Calculated properties

W2Se3Te, 2D form, -2% biaxial strain in its plane
functional: DFT-PBE
remark: doubtful
ionisation energy: 5.11 eV

WMoO6 (tungsten molybdenum oxide) (space group Pm), -1.5% biaxial strain in the (001) plane
functional: PBE0@PBE
computed band gap: 3.46 eV

Ag2InGe (silver indium germanide) (space group Fm-3m)
functional: DFT-PBEsol
DOS within ~0.2 eV of E_F: 0.479 states/eV per atom
avg. Fermi velocity v_F: 9.388 10⁵ m/s
single-crystal elastic constant C11: 75.37 GPa
single-crystal elastic constant C12: 89.83 GPa
single-crystal elastic constant C44: 8.46 GPa

Zr2CN (space group P4/mmm), +3% biaxial strain in the (100) plane
functional: DFT-PBE
DOS within ~0.2 eV of E_F: 0.270 states/eV per atom
avg. Fermi velocity v_F: 7.745 10⁵ m/s
energy relative to the unstrained structure: 34.61 meV per atom
average in-plane normal stress (+ tensile, − compressive): 13.89 GPa